First-principles data

[transition-state theory on r²SCAN+rVV10 (no better than guessing on published processes)] bare Ru(0001) versus hydroxylated hexagonal La2O3(0001), with 10.0 OH per nm², initial uptake of bis(ethylcyclopentadienyl)ruthenium with no inhibitor, precursor gas at 10 Pa (remark: this method missed its lab check on sticking probabilities; first steps on ideal surfaces, not a film's selectivity; the slab has a lower form; this approach missed its lab check on selectivity; uptake on Ru(0001) may be too high): log10 of the uptake selectivity for Ru(0001) over La2O3 (ratio of rates) at 150 °C = 20.8, log10 of the uptake selectivity for Ru(0001) over La2O3 (ratio of rates) at 250 °C = 17.8, log10 of the uptake selectivity for Ru(0001) over La2O3 (ratio of rates) at 350 °C = 15.8